DFT results

| Crystal | Symmetry | Case | Method | Net spin moment of the cell [μB] | Largest spin moment on one atom [μB] |
|---|---|---|---|---|---|
| SnSi4C5 | P3m1 | neutral C interstitial, 30-atom cell | HSE06@PBE | 2 | 0.232 |